Calculated properties

C_O close to the interface of the a-SiO2/a-InGaZnO4 heterostructure, model no. 2, 3.4 Å into the amorphous InGaZnO4 from interface 2 by HSE06 (remark: one site in one model; a metastable level; the glass itself may hold the carrier; includes a wider rearrangement of the stack; this method missed its lab check) => Fermi level above the amorphous InGaZnO4 VBM at which charge states +3 and +2 have equal formation energy 2.03 eV, Fermi level above the amorphous InGaZnO4 VBM at which charge states +1 and 0 have equal formation energy 2.59 eV